a search for surface states (r2SCAN) gives Ba4Nb2O9 in P6_3/m (remark: may differ on a face or cut of like energy) a calculated energy by which filled surface states extend into the bandgap of 0.01 eV.